We ran r2SCAN+rVV10 on an N atom (in C6H18N3Si; bonded to 2 C and Si, and to Si of the surface; N-C 1.49 to 1.50 Å, N-Si 2.02 Å, N-surface Si 1.81 Å) of reacted SiH(NMe2)3 (split into C6H18N3Si (on N and Si) and H (on N)) on bare (0001) β-Si3N4 (adsorbed at a surface density of 0.67 × 10¹⁴ per cm²) (remark: the surface is metastable, as it has a lower form; other products may be lower) and found that its height above the adsorbate-free surface's top heavy atom is 1.3 Å.